[SevenNet-0 (machine-learned potential)] Bi3V3N8 in Pm, -1.2% uniaxial strain along [100]: E(ε) − E(0) = 0.205 meV atom⁻¹, uniaxial stress (tension positive) = -0.331 GPa
[PET-OMat-S (machine-learned potential)] AcN (actinium nitride) in P63mc, biaxially strained by +1.5% in the (0001) plane: E(ε) − E(0) = 2.590 meV atom⁻¹, mean in-plane stress (negative in compression) = 1.112 GPa